Computed values

TaVMoRu (P4mm) by HSEsol => lowest q = 0 optical phonon frequency ν_opt (minus sign if imaginary) 138.4 cm^-1